Calculated properties

## InAg₂Cu in I4/mmm, no. 139
MACE-MPA-0 (machine-learned potential) results
remark: without LO-TO splitting
ω_max(Γ): 154 cm-1

## HfLaN₂I in P2₁/m, no. 11, P = 2 GPa
hybrid DFT (HSE06) results
remark: without LO-TO splitting
ω_max(Γ): 691 cm-1

## Li₃N in Pm-3m, no. 221, uniaxially strained by -1.5% along [001]
DFT-PBEsol results
remark: without LO-TO splitting
ω_max(Γ): 737 cm-1

## InNb₈ in Fmmm, no. 69
DFT (r2SCAN) results
remark: without LO-TO splitting
ω_max(Γ): 226 cm-1

## PdTiZr in P4/nmm, no. 129
optPBE-vdW results
remark: without LO-TO splitting
ω_max(Γ): 282 cm-1

## rock-salt ZrN in Fm-3m, no. 225
AM05 results
remark: without LO-TO splitting
ω_max(Γ): 500 cm-1

## Ga₂CaSe₄ in I422, no. 97
DFT (r2SCAN) results
remark: without LO-TO splitting
ω_max(Γ): 292 cm-1

## RhNaF₆ in R-3, no. 148
SevenNet-0 (machine-learned potential) results
remark: doubtful: it relaxed to a cell whose proportions differ from the given one's by over 8%; without LO-TO splitting
ω_max(Γ): 598 cm-1

## Zr3AlC in Pm-3m, on the lattice of Ti3AlC
PET-OMat-S (machine-learned potential) results
remark: without LO-TO splitting
ω_max(Γ): 821 cm-1

## SnHfO₄ in Pmn2₁, no. 31
PET-OMAD-S (machine-learned potential) results
remark: without LO-TO splitting
ω_max(Γ): 666 cm-1

## Pd₄Ru₂Sc₃Zr₃ in I4/mmm, no. 139, under biaxial strain of +0.8% in the (110) plane
DFT (r2SCAN) results
remark: without LO-TO splitting
ω_max(Γ): 259 cm-1

## CuNb₂CS₂ in P3m1, no. 156, biaxially strained by -1.5% in the (11-20) plane, cell otherwise fixed
DFT (r2SCAN) results
remark: without LO-TO splitting
ω_max(Γ): 644 cm-1

## YBa₃ in Cmmm, no. 65
PET-OMat-S (machine-learned potential) results
remark: without LO-TO splitting
ω_max(Γ): 101 cm-1

## TiVSn2O8 in Immm
PET-OMat-S (machine-learned potential) results
remark: without LO-TO splitting
ω_max(Γ): 739 cm-1

## HfSeH₂ in R3m, no. 160
hybrid DFT (HSE06) results
remark: without LO-TO splitting
ω_max(Γ): 1418 cm-1

## Mo2IrRh in P4/mmm, +0.8% biaxial strain in the (001) plane
DFT-PBEsol results
remark: without LO-TO splitting
ω_max(Γ): 200 cm-1